Calculated properties

Q: What does r2SCAN meta-GGA give for O4SmV (P6_222, hexagonal) (remark: 4f levels left out)?
A: The theoretical band gap is 3.70 eV.

Task: estimate the DD-RSH-CAM with spin-orbit coupling result for Ca3LaSbTe3 (Pmma, orthorhombic).
Answer: theoretical band gap 0.70 eV